Formula, System, Method, Remark, "Molecular adsorption energy, E(surface + molecule) − E(surface) − E(molecule) [eV]"
bare (111) face of copper, "(cyclopentadienyl)tris(dimethylamido)hafnium adsorbed on a full inhibitor layer of butanethiol (bound by BuSH → C4H9S* + ½ H2; 6.1 per nm²), 1.48 nm² supercell", rev-vdW-DF2//r²SCAN+rVV10, not checked against measurements, -0.46
amorphous SiO₂ with 4.1 × 10¹⁴ F atoms/cm², "(dimethylamino)trimethylsilane adsorbed, 1.45 nm² supercell", HSE06-D3(BJ)//r²SCAN+rVV10, not checked against measurements; one patch of a glass that a learned potential made; the slab has a lower form, -0.76